A C-on-Sb substitution in zinc blende AlSb (charge -1) was studied in DFT (r2SCAN), where its distance from C to Al (the 4 nearest Al) equals 2.04 Å and its stretching force constant between C and Al (the 4 nearest Al) equals 6.0 eV/Å².